{"compound": "KOsF6", "space_group": "R-3m", "method": "LDA", "harmonic mean of the directional hole effective masses [m₀]": 5.490, "maximum atom-resolved spin moment [μ_B]": 2.017}
{"compound": "Ga2AlPAs2", "space_group": "P3m1", "method": "GFN1-xTB (tight binding)", "volume per atom [Å^3/atom]": 23}
{"compound": "Au2HPS4", "space_group": "P1", "method": "PBEsol", "remark": "without LO-TO splitting", "highest optical phonon frequency at Γ [cm⁻¹]": 2451}
{"compound": "hcp Ag", "space_group": "P63/mmc", "system": "+2% biaxial strain in the (11-20) plane, other dimensions held", "method": "PBEsol", "remark": "without LO-TO splitting", "highest optical phonon frequency at Γ [cm⁻¹]": 150}
{"compound": "Zr5NbN6", "space_group": "P-6m2", "method": "HSE06", "mean density of states in a window of roughly ±0.4 eV centred on E_F [states/eV per atom]": 0.238}
{"compound": "GeSeTe", "space_group": "P21/m", "method": "rVV10", "volume per atom [Å^3/atom]": 29}
{"compound": "InGa2Al3P6", "space_group": "P-4m2", "system": "at p = 0.5 GPa", "method": "r2SCAN", "theoretical direct band gap [eV]": 1.934}
{"compound": "Ga3AlInBi3Sb2", "space_group": "P1", "method": "PET-OMat-S (machine-learned potential)", "volume per atom [Å^3/atom]": 33}
{"compound": "LaAgAu2", "space_group": "I4/mmm", "method": "mBEEF", "mean density of states in a window of roughly ±0.2 eV centred on E_F [states/eV per atom]": 0.428, "Fermi velocity averaged over the Fermi surface [10⁵ m/s]": 6.707}
{"compound": "Y2GeS", "space_group": "R-3m", "method": "PET-OMAD-S (machine-learned potential)", "volume per atom [Å^3/atom]": 23}
{"compound": "ordered Ga0.25Al0.75P0.5Sb0.5", "space_group": "R3m", "method": "HSE06", "theoretical direct band gap [eV]": 0.547}
{"compound": "BaBeAsH", "space_group": "P3m1", "method": "PBEsol", "volume per atom [Å^3/atom]": 18}
{"compound": "HfPt2Au", "space_group": "P4/mmm", "method": "optB88-vdW", "volume per atom [Å^3/atom]": 17}
{"compound": "CdNiOS", "space_group": "P4/nmm", "method": "PBEsol", "mean density of states in a window of roughly ±0.2 eV centred on E_F [states/eV per atom]": 0.497, "Hill shear modulus [GPa]": 22.78, "Young's modulus E in the Hill approximation [GPa]": 62.99, "C11 [GPa]": 233.3, "C12 [GPa]": 111.5, "C13 [GPa]": 56.20}
{"compound": "Sr2BeAs2", "space_group": "Cmc21", "method": "PBEsol", "bulk modulus B [GPa]": 44}
{"compound": "wurtzite ZnS", "space_group": "P63mc", "system": "+2.25% [1-100] uniaxial strain", "method": "r2SCAN", "lattice parameter a [Å]": 3.861, "lattice constant c [Å]": 6.217, "density [g/cc]": 4.094, "⟨d_NN⟩ [Å]": 2.339, "shortest Zn–neighbor distance in the first coordination shell [Å]": 2.339, "maximum distance from Zn to its first-shell neighbors [Å]": 2.350, "experiment": "unstrained ZnS (wurtzite 2H, P63mc): density 4.09 g/cm³ (X-ray density); unstrained ZnS (wurtzite, P63mc): a = 3.82, c = 6.238 Å"}
{"compound": "MgCuAgSiSe4", "space_group": "I-4", "method": "PET-OMat-S (machine-learned potential)", "S-wave velocity of the polycrystalline material [km/s]": 2.040, "elastic Debye temperature θ_D [K]": 236.2}
{"compound": "HfTi2PtAu2Al3", "space_group": "Amm2", "method": "HSE06", "mean density of states in a window of roughly ±0.2 eV centred on E_F [states/eV per atom]": 0.283}
{"compound": "Mg2SnO4", "space_group": "Pbam", "method": "r2SCAN+D3(BJ)", "maximum phonon frequency at Γ (simulation cell) [cm⁻¹]": 712.7}
{"compound": "Ra2YPO6", "space_group": "Fm-3m", "method": "PBEsol", "elastic Debye temperature θ_D [K]": 459.6}
{"compound": "beta-HgS", "system": "(001)-plane biaxial strain: +3%", "method": "PBEsol", "E(ε) − E(0) [meV atom⁻¹]": 5.522, "average in-plane stress (tensile positive) [GPa]": 1.180}
{"compound": "tetragonal scheelite LuNbO4", "method": "N12", "remark": "doubtful: it includes the strain energy of another functional's geometry", "formation energy per atom [eV per atom]": -3.1}
{"compound": "HfTiSi", "space_group": "P4/nmm", "system": "+0.8% [110] uniaxial strain", "method": "PBEsol", "remark": "without LO-TO splitting", "highest optical phonon frequency at Γ [cm⁻¹]": 366}
{"compound": "ordered Hf0.5Zr0.5S2", "space_group": "C2/m", "system": "-1.5% [010] uniaxial strain", "method": "r2SCAN+D3(BJ)", "volume per atom [Å^3/atom]": 23}